Calculated properties

| crystal | case | theory | result |
|---|---|---|---|
| gaseous VCl3(NCO) | - | PBE0-D3(BJ) | V-L bond length (L bound through Cl) 2.130 Å; V-L bond length (L bound through N) 1.810 Å; q$_{IAO}$ of the central V 1.25 e; q(V) of the central atom from Bader analysis 1.95 e |
| gaseous VCl3I⁻ | triplet, anion of: trichloroiodovanadium | ωB97X-D3(BJ) | V–Cl interatomic distance (central atom to ligand) 2.225 Å; d(V–I) 2.590 Å; chlorine–vanadium–chlorine angle 110 degrees; minimum Cl-V-I angle 108 degrees; θ$_{max}$(Cl–V–I) 109 degrees |
| post-abstraction complex for VCl$_{4}$ + H → VCl$_{3}$ + HCl (gas phase) | triplet | ωB97X-D3(BJ) | V-Cl internuclear distance for the bond broken in going from reactants to products 2.47 Å; V-Cl MBO (bond broken on reaction) 0.43; H–Cl distance (bond formed in the reaction) 1.29 Å; H-Cl Mayer bond order (bond formed by the reaction) 0.93 |
| gaseous VCl3(OEt)⁺ | singlet, cation of: trichloro(ethoxo)vanadium | ωB97X-D3(BJ) | V–Cl interatomic distance (central atom to ligand) 2.069 Å; d(V–O) 1.622 Å; chlorine–vanadium–chlorine angle 110 degrees; minimum Cl-V-O angle 108 degrees; θ$_{max}$(Cl–V–O) 109 degrees |